Computed values

Compound & Symmetry & System & Method & Remark & Result \\
\hline
HgSbAs & P3m1, no. 156 & Bi dopant on a Sb site, 1 in 9 & r2SCAN & - & substitution energy -0.01 eV \\
Sr$_2$IrGe & R3m, no. 160 & Ni dopant on an Ir site, 25% Ni & r2SCAN+rVV10+SOC & - & mean density of states in a window of roughly ±0.4 eV centred on E$_F$ 0.779 states/eV per atom \\
Ni5Ga6 & C2/m & neutral O interstitial, 33-atom cell & r2SCAN & - & mean density of states in a window of roughly ±0.4 eV centred on E$_F$ 0.380 states/eV per atom \\
Pb$_4$Se$_3$Te & I4/mmm, no. 139 & neutral H interstitial, 40-atom cell & r2SCAN & - & maximum host-atom displacement 0.402 Å \\
Pt$_3$Pd$_2$ & - & film, in (110) orientation,, about 8 Å thick ({100} on the underlying cubic axes), with Au for the outermost Pd & PBEsol & - & computed E$_{gap}$ 0.00 eV \\
V$_3$WB$_8$ & P6/mmm, no. 191 & - & r2SCAN-L & - & mean density of states in a window of roughly ±0.4 eV centred on E$_F$ 0.439 states/eV per atom \\
chalcopyrite-type CuPN$_2$ & - & Pb dopant on a P site, 1 in 8 & r2SCAN & - & unit-cell parameter a 4.509 Å; length of lattice vector c 7.953 Å; average distance from the impurity site to the 4 nearest atoms 2.108 Å; ΔV/V (per-atom volumes) 5.627 % \\
Ag$_7$Cu$_3$ & P4/mmm, no. 123 & - & MACE-MPA-0 (machine-learned potential) & - & formation energy from the elements 0.03 eV atom⁻¹ \\
TaFe$_4$In & F$\bar{4}$3m, no. 216 & neutral In vacancy, 24-atom cell & PBEsol+DMFT & - & highest long-lived on-site d-electron moment in the paramagnetic (PM) phase 1.325 Bohr magnetons; largest instantaneous d-electron local moment 2.155 Bohr magnetons \\
Y$_5$SiSe$_4$ (100) surface & I4/m, no. 87 & 4.5 Å film & LDA & doubtful: it includes the strain energy of another functional's geometry & surface energy σ 1.20 J/m² \\
Cs2KI3 & - & (11-20) film, about 10 Å thick ({110} on the underlying cubic axes), with Rb for the outermost Cs & HSEsol & - & computed smallest direct gap 4.392 eV \\
Hf$_3$Zr$_2$C$_3$N$_2$ & Cm, no. 8 & B dopant on a C site (site 3 of 3), 1 in 9 & HSE06 & - & mean density of states in a window of roughly ±0.4 eV centred on E$_F$ 0.169 states/eV per atom \\
ScAsTe & P4/nmm, no. 129 & neutral As-on-Sc antisite defect, 24-atom cell & r2SCAN & - & mean radial shift ⟨Δr⟩ of the defect's first neighbours (negative if inward) 0.038 Å; maximum host-atom displacement 0.138 Å \\
NiAuTe4 & P2/m & Al substituting for Au, 1 in 4 & PBEsol & - & mean density of states in a window of roughly ±0.4 eV centred on E$_F$ 0.518 states/eV per atom \\
bismuth niobate (101) surface & I4$_1$/a, no. 88 & 9.6 Å film & vdW-DF3-opt2 & - & CBM depth below vacuum 3.05 eV \\
Hf$_4$S$_3$Se$_3$Te$_2$ & P1, no. 1 & - & r2SCAN+D3(BJ) & - & unit-cell parameter a 3.753 Å; cell parameter along the b axis 6.497 Å; length of lattice vector c 13.18 Å \\